Calculated properties

ordered Hf₀.₄Ti₀.₆N (No. 166), (0001) in-plane biaxial strain of +2%, no out-of-plane cell relaxation
functional: PET-OMat-S (machine-learned potential)
energy difference ΔE with respect to the unstrained lattice: 15.27 meV per atom
avg. in-plane stress (+ = tension): 11.13 GPa

tungsten sulfide WS₂ (No. 194), biaxially strained by +1.2% in the (0001) plane
functional: PET-MAD-S 1.6+D3(BJ) (machine-learned potential)
energy difference ΔE with respect to the unstrained lattice: 5.337 meV per atom
avg. in-plane stress (+ = tension): 3.922 GPa

indium arsenide InAs, uniaxially strained by +0.75% along [111]
functional: GFN1-xTB (tight binding)
energy difference ΔE with respect to the unstrained lattice: 0.241 meV per atom
uniaxial stress (+ tensile, − compressive): 0.393 GPa

ordered Zr₀.₅Ti₀.₅O₂ (No. 65), biaxially strained by -0.8% in the (100) plane
functional: DFT (LDA)
energy difference ΔE with respect to the unstrained lattice: 2.585 meV per atom
avg. in-plane stress (+ = tension): -4.689 GPa

Ca2WMoO8 (C2), -1.2% uniaxial strain along [010]
functional: PET-MAD-S 1.6+D3(BJ) (machine-learned potential)
energy difference ΔE with respect to the unstrained lattice: 0.214 meV per atom
uniaxial stress (+ tensile, − compressive): -0.376 GPa

WP2 (Cmc21), -1% biaxial strain in the (100) plane
functional: CHGNet 0.3.0 (machine-learned potential)
energy difference ΔE with respect to the unstrained lattice: 1.417 meV per atom
avg. in-plane stress (+ = tension): -1.364 GPa

WMoS₂Se₂ (No. 187), biaxially strained by +2% in the (0001) plane
functional: GFN1-xTB (tight binding)
remark: doubtful: it relaxed to a cell whose proportions differ from the given one's by over 8%
energy difference ΔE with respect to the unstrained lattice: 8.503 meV per atom
avg. in-plane stress (+ = tension): 3.627 GPa

rock-salt RbF (Fm-3m), -3% biaxial strain in the (110) plane
functional: PET-MAD-S 1.6 (machine-learned potential)
energy difference ΔE with respect to the unstrained lattice: 6.874 meV per atom
avg. in-plane stress (+ = tension): -1.619 GPa